Simulation summary

SrAg2Sn2 in I4/mmm, (100) surface, 6.9 Å film
functional: DFT-PBE
remark: doubtful
DOS within ~0.2 eV of E_F: 0.510 states/eV per atom

MgAg2SnS4 in I-4, Mo substituting for Sn, 1 in 4
functional: DFT-PBEsol
length of lattice vector a: 5.722 Å
unit cell dimension c: 11.19 Å
average of the 4 shortest interatomic distances from the doping site: 2.290 Å
ΔV_atom/V_atom: -1.305 %

Bi₂AuAgSr₂ in P6̄m2
functional: DFT-PBE
compression modulus: 37 GPa

ZnHgSSe in P3m1, (11-20) surface, 4.1 Å film
functional: MACE-MPA-0+D3(BJ) (machine-learned potential)
γ_surf: 0.36 J/m2